Computed values

At the DD-RSH-CAM, as a correction to r²SCAN+rVV10 level, the (0001) surface of CsNaLu2Te4 (P63/mmc) (remark: about 1.8 eV more on a face of like energy) shows an ionisation energy (DD-RSH-CAM) of 1.69 eV and an electron affinity (EA) from the DD-RSH-CAM hybrid functional of -0.56 eV.
At the r²SCAN+D4 level, the (11-22) surface plane of trigonal Ta2LiS6 (P-31m, #162) shows a specific surface energy of 0.22 J m-2.
At the DFT (r2SCAN) level, the (331) surface plane of Heusler MnRh2Ge (Fm-3m, #225) shows a specific surface energy of 1.70 J m-2.
According to hybrid DFT (HSE06), orthorhombic Ga3LaCaO7 (Cmm2, #35) has a theoretical smallest direct gap of 4.99 eV.
At the DFT (r2SCAN) level, trigonal Be2B7N7Te2 (P3, #143) shows a mass density of 3.24 g/cm³, an energy relative to the most stable decomposition products of 30 meV per atom and an atomisation energy per atom of 6.09 eV per atom.
At the DFT (r2SCAN) level, the (110) surface plane of tetragonal Co2BaP4 (I4/mmm, #139) shows a specific surface energy of 0.69 J m-2.
At the DFT (r2SCAN) level, tetragonal GaSc7N7 (P4/mmm, #123) shows a shear modulus μ of 134 GPa and an elastic modulus (E) of 319 GPa.
According to DFT (r2SCAN), the (111) surface of LiMnPd2 (Fm-3m) has a specific surface energy of 1.43 J m-2.
At the r²SCANh level, trigonal Be2MnP2 (P-3m1, #164) shows a highest magnetic moment on any atom of 4.36 μ_B, a saturation magnetisation μ_0M_s of 0.00 T and an energy change from FM to the most stable non-FM ordering of -38 meV per magnetic atom.
According to the study of a defect (r²SCAN, against HSE06's band edges), a Sr_Y center in monoclinic Rh3YO6 (C2/m, #12) has an energy of formation of the defect with the Fermi energy at the gap centre, in the growth limit that favours it of -0.24 eV.
According to RPBE, the (0001) surface plane of hexagonal Ni7Yb3B2 (P6_3/mmc, #194) has a DFT-RPBE adsorption energy E_ads of O of -1.12 eV.
At the DFT (r2SCAN) level, the (210) surface plane of orthorhombic CrVP (Pnma, #62) shows an E_ad of N using r²SCAN of -1.89 eV.